DFT results

- ordered Sn₀.₅Ge₀.₂₅Si₀.₂₅ [P3m1], +3% uniaxial strain along [0001], other dimensions held: DFT (LDA) (remark: doubtful) energy relative to the unstrained structure 8.866 meV per atom
- ordered Ga₀.₅Al₀.₅As [P3m1], -1% biaxial strain in the (0001) plane: SevenNet-0+D3(BJ) (machine-learned potential) energy relative to the unstrained structure 1.909 meV per atom, ⟨σ_∥⟩ (tension positive) -1.350 GPa
- ordered Sn₀.₇₅Ge₀.₂₅O₂ [Immm], +1% biaxial strain in the (100) plane: rigid-ion Morse (force field) energy relative to the unstrained structure 2.972 meV per atom, ⟨σ_∥⟩ (tension positive) 4.149 GPa
- K2NiF4-type Ca₂O₄Si, +2% biaxial strain in the (110) plane, other dimensions held: rigid-ion Morse (force field) energy relative to the unstrained structure 11.46 meV per atom, ⟨σ_∥⟩ (tension positive) 7.889 GPa
- ZrO2 [P42/nmc], +3.38% shear strain between [110] and [001]: DFT-PBE energy relative to the unstrained structure 0.336 meV per atom, shear stress 0.324 GPa
- ordered Mg₀.₃₇₅Zn₀.₆₂₅O [Pm], +1.5% shear strain between [001] and [010]: PET-OMat-S (machine-learned potential) energy relative to the unstrained structure 0.405 meV per atom, shear stress 0.689 GPa
- Hf₄N₇Zr₃ [R3̄m], -0.5% uniaxial strain along [0001]: MACE-MPA-0 (machine-learned potential) energy relative to the unstrained structure 0.253 meV per atom, uniaxial stress (+ tensile, − compressive) -1.368 GPa
- GeOsV₆ [Pm3̄], +3% uniaxial strain along [110], other dimensions held: MACE-MPA-0 (machine-learned potential) energy relative to the unstrained structure 10.97 meV per atom, uniaxial stress (+ tensile, − compressive) 8.555 GPa
- N₅Nb₃Ti₂ [P6̄m2], +0.8% biaxial strain in the (0001) plane: MACE-MPA-0 (machine-learned potential) energy relative to the unstrained structure 2.948 meV per atom, ⟨σ_∥⟩ (tension positive) 5.560 GPa
- Pb₆Se₇Zn [R3̄m], +2.4% uniaxial strain along [0001]: PET-OMAD-S (machine-learned potential) energy relative to the unstrained structure 1.918 meV per atom, uniaxial stress (+ tensile, − compressive) 0.973 GPa
- SiO2 [Cmcm], +1% biaxial strain in the (100) plane: DFT-r2SCAN energy relative to the unstrained structure 1.058 meV per atom, ⟨σ_∥⟩ (tension positive) 0.742 GPa
- ordered Sn₀.₂₅Ge₀.₇₅ [R3m], -2% uniaxial strain along [0001]: GFN1-xTB (tight binding) energy relative to the unstrained structure 2.969 meV per atom, uniaxial stress (+ tensile, − compressive) -1.785 GPa
- Cd2SSe [P3m1], +2.25% biaxial strain in the (11-20) plane, other dimensions held: Stillinger-Weber (force field) energy relative to the unstrained structure 11.18 meV per atom, ⟨σ_∥⟩ (tension positive) 2.916 GPa
- AlInPSb [P3m1], -3% biaxial strain in the (11-20) plane, other dimensions held: PET-MAD-S 1.6 (machine-learned potential) energy relative to the unstrained structure 22.16 meV per atom, ⟨σ_∥⟩ (tension positive) -4.622 GPa
- Cu₂GaInS₄ [I4̄], -0.5% biaxial strain in the (001) plane: MACE-MPA-0+D3(BJ) (machine-learned potential) energy relative to the unstrained structure 0.219 meV per atom, ⟨σ_∥⟩ (tension positive) -0.352 GPa
- anatase O₂Ti [I4₁/amd], -2% uniaxial strain along [110]: PET-OMat-S+D3(BJ) (machine-learned potential) energy relative to the unstrained structure 2.410 meV per atom, uniaxial stress (+ tensile, − compressive) -3.251 GPa